Calculated properties

Formula  Symmetry  Functional  Bulk modulus [GPa]
Nb$_2$GaN  P6$_3$/mmc, no. 194  r2SCAN  212